Calculated properties

* SiH2I2 adsorbed on Si-terminated C54-TiSi2(111) precovered with 3.9 (Cp) per nm², cell cross-section 1.82 nm^2: rev-vdW-DF2 (remark: an adsorbed state may be short-lived; it may split as it lands; the layer has a lower arrangement that the search missed) net Bader charge of the adsorbate 0.03 e, change in surface work function after adsorption -0.02 eV, highest unscaled harmonic adsorbate frequency ω<sub>max</sub> 2195 cm⁻¹
* hexagonal lanthanum oxide, Ni incorporated on the La sublattice, μ<sub>tot</sub>(q = +2) = 5 μB, μ<sub>tot</sub>(q = +1) = 4 μB: HSE06 (remark: the same atoms are lower as another defect; the spin is unsure; such energies were too low in their lab check) photon energy of vertical emission on electron capture at charge +2, if radiative 3.34 eV
* protonolysis reaction In(CH<sub>3</sub>)<sub>2</sub>(NH<sub>2</sub>)(g) + NH<sub>3</sub>(g) → In(CH<sub>3</sub>)(NH<sub>2</sub>)<sub>2</sub>(g) + CH<sub>4</sub>(g): PW6B95-D3(BJ)//ωB97X-D3(BJ) (remark: the same calculation in ωB97M-V missed its lab check on activation energies) Δ‡H at 298 K (singlet PES, referenced to separated reactants) 92.2 kJ/mol
* K at an Ru site in a-Ru<sub>80</sub>P<sub>20</sub>, averaged over sites: r²SCAN (remark: a learned potential made the glass) Bader charge on the K atom 0.55 e, Bader region volume of the K atom 12.6 Å³, K magmom 0 μ_B, nearest-neighbour distance from K 2.71 angstrom
* a single Hf adatom on bare α-Al2O3(0001): GGA-PBEsol (remark: the same calculation in r2SCAN+rVV10 missed its lab check on metal adatoms; a lower site may have been missed; the adatom is metastable, as it's lower once it enters or rearranges the surface) ΔE<sub>ads</sub> from the free atom (negative = exothermic) -4.786 eV
* baddeleyite-type hafnium oxide, pair made of Lu incorporated on the Hf sublattice and Zr incorporated on the Hf sublattice, q = +1, S = 1, approximate C1 symmetry: r2SCAN on HSE06 geometries sum of Hf atomic spin populations -0.06 electrons, sum of Lu atomic spin populations 0.03 electrons, sum of O atomic spin populations 2.06 electrons, sum of Zr atomic spin populations -0.02 electrons
* adsorbate-free wurtzite-type ZnO(10-10), surface Zn atom (bonded to 2 O, and to 2 Cl of the adsorbate; 1.3 Å above the adsorbate-free surface's top heavy atom) beside the adsorbed product of the step TiCl3* → TiCl2* + Cl* (earlier: TiCl4 dissociates at its bond to Cl), adsorbed at an areal density of 0.75/nm²: PBEsol ΔSCF on r2SCAN+rVV10 geometries (remark: its lab check passed, but had no case like this; the product may have lower forms) E<sub>B</sub>(Zn 2p3/2) − E<sub>B</sub>(substrate Zn 2p3/2) 1.60 eV
* α-cristobalite SiO<sub>2</sub>(101) slab bearing 4.9 single silanols (≡Si-OH) per square nanometer of surface, band of the torsion of OH bonded to Si (mixed with the bend of OH bonded to Ta; the higher in wavenumber of 2 such; one mode per cell) at the reacting site before the step Ta-O-H* + HfCl4 → Ta-O-HfCl3* + HCl (earlier: TaCl5 binds at O-H and loses Cl as HCl, then H2O replaces the grafted group's Cl with OH, releasing HCl (four times)), supercell cross-section 1.6 nm²: r2SCAN+rVV10 (remark: not checked against measurements) IR intensity per cell with the field normal to the surface 18 km/mol
* Ni(CO) on nickel-terminated δ-Ni<sub>2</sub>Si(100) (axes b < a < c) with a pre-existing silicon coverage of 15.3 atoms per nm², cell cross-section 1.05 nm^2: RPBE//rev-vdW-DF2 (remark: the same calculation in rev-vdW-DF2 missed its lab check on clean surfaces) formation energy relative to Ni(s), CH<sub>4</sub>(g), H<sub>2</sub>O(g) and H<sub>2</sub>(g) 1.14 eV, change in adsorbate binding energy from the clean surface (positive = weakened, negative = strengthened) 0.03 eV
* gas-phase abstraction Pt(CH3)3Cp + CH3 → Pt(CH2)(CH3)2Cp + CH4: transition-state theory with Eckart tunneling on PW6B95-D3(BJ)//ωB97X-D3(BJ) (remark: not checked against measurements) log10(k<sub>∞</sub>/cm³ molecule⁻¹ s⁻¹) at 100 °C -17.7, log10(k<sub>∞</sub>/cm³ molecule⁻¹ s⁻¹) at 200 °C -16.9, log10(k<sub>∞</sub>/cm³ molecule⁻¹ s⁻¹) at 300 °C -16.3, log10(k<sub>∞</sub>/cm³ molecule⁻¹ s⁻¹) at 400 °C -15.9
* Ru(0001), with a quarter layer of O in hcp hollows (2×2), band of the umbrella of CH3 bonded to N (mixed with the antisymmetric deformation of CH3 bonded to N; 8 modes per cell) at the reacting site after the step Ti(NMe2)4 → Ti(NMe2)3* + NMe2*, 1.0 nm² cell: rev-vdW-DF2 (remark: such values missed their lab check in r2SCAN+rVV10; the product may have lower forms) intensity-weighted mean harmonic frequency 1386 cm⁻¹
* 4H-silicon carbide, Cl incorporated on the C sublattice, 4H, on C(h), q = 0, 2S = 1, n<sub>def</sub> = 1 × 10^20 cm^-3: PBEsol (partly with r2SCAN force constants) + T-matrix and Boltzmann transport (remark: the same calculation in r2SCAN missed its lab check; leaves out scattering by the defect's spin or reorientation; from a small supercell, whose images affect the defect strongly) average rate of phonon scattering by defects at 2 THz from bond-stiffness changes alone 0.24 ns⁻¹, average rate of phonon scattering by defects at 3 THz from bond-stiffness changes alone 1.6 ns⁻¹, average rate of phonon scattering by defects at 4 THz from bond-stiffness changes alone 7.7 ns⁻¹, average rate of phonon scattering by defects at 6 THz from bond-stiffness changes alone 130 ns⁻¹, average rate of phonon scattering by defects at 8 THz from bond-stiffness changes alone 140 ns⁻¹, average rate of phonon scattering by defects at 12 THz from bond-stiffness changes alone 120 ns⁻¹
* trigonal Te (P3121), interstitial N: DD-RSH-CAM (remark: an unsure finite-size correction; a lower state may be missing; spin-orbit coupling matters here, and is left out; this method missed its lab check) (-/0) level's depth below the conduction band minimum 0.23 eV
* cubic yttrium oxide (Ia-3, no. 206), Cl incorporated on the O sublattice, μ<sub>tot</sub>(q = 0) = 1 μB, μ<sub>tot</sub>(q = -1) = 2 μB: DD-r2SCAN + one-dimensional multiphonon theory with HSE06 coupling (remark: from an extrapolated curve; such values missed their lab check badly, and real capture can be far faster) σ<sub>n</sub> (direct multiphonon, 300 K, q = 0) 2.4e-14 cm²
* ZnEt2 adsorbed on bare zinc-blende ZnS(110), intact molecule, surface coverage 0.82 nm^-2: rev-vdW-DF2//r2SCAN+rVV10 (remark: the same calculation in r2SCAN+rVV10 missed its lab check) adsorption energy E<sub>ads</sub> (negative = exothermic) -0.73 eV
* gaseous GeEt2, name: diethylgermanium: G0W0@ωB97X-D3(BJ)//ωB97X-D3(BJ) binding energy of occupied level 1, counted from the highest, with levels of like energy grouped 8.1 eV, binding energy of occupied level 2, counted from the highest, with levels of like energy grouped 9.7 eV, binding energy of occupied level 3, counted from the highest, with levels of like energy grouped 12.3 eV, binding energy of occupied level 4, counted from the highest, with levels of like energy grouped 12.6 eV, binding energy of occupied level 5, counted from the highest, with levels of like energy grouped 12.7 eV, binding energy of occupied level 6, counted from the highest, with levels of like energy grouped 13.1 eV